Simulation summary

PtCuCl6 (space group C2/m) | r2SCAN+rVV10 shifted to the HSE06 gap | refractive index at 589 nm (at 18° from a): 2.49 | refractive index at 589 nm (at 41° from c): 2.57 | refractive index at 589 nm (along b): 2.84
PtPd5Sc6 (space group Immm) | r²SCAN | states at Fermi level with spin-orbit coupling: 0.58 per eV per atom
W2BiEuO9 (space group Pnma), 151Eu Mössbauer spectrum | r²SCAN | isomer shift against EuF3 (Eu): 1.6 mm/s
GaAu4La2Si3 (space group P-4m2) | r²SCAN | plasma frequency: 4.80 eV | rms Fermi velocity: 7.03 ×10⁵ m/s | resistivity times mean free path: 16.0 ×10⁻¹⁶ Ω m² | lowest plasma frequency: 3.64 eV | highest plasma frequency: 5.28 eV | resistivity times mean free path along best axis: 13.4 ×10⁻¹⁶ Ω m²
Ag2NaCs3As2 (space group Pm) | r2SCAN + SOC | valence spin splitting: 46 meV | conduction spin splitting: 0.00 meV | conduction spin splitting coefficient α: 0.15 eV Å
AlGa2CuIr2Ti3 (space group Amm2) | r²SCAN | elastic constant (C11): 273 GPa | elastic constant (C12): 111 GPa | elastic constant (C13): 123 GPa | elastic constant (C22): 318 GPa | elastic constant (C23): 123 GPa | elastic constant (C33): 304 GPa
Sn2Ca3Li4N6 (space group C2/m) | r²SCAN | energy above hull: 23 meV/atom | cohesive energy: 3.78 eV/atom | density: 3.85 g/cm³ | formation energy with spin-orbit coupling: -0.592 eV/atom
Rh20Ca7B14 (space group Fmmm) | r²SCAN | mean Bader charge (Ca): 1.39 e | mean Bader charge (Rh): -0.44 e | mean Bader charge (B): -0.07 e